{"compound": "NaGaGe2O6 clinopyroxene", "method": "r2SCAN", "magnetic moment per atom [Bohr magnetons per atom]": 0.0}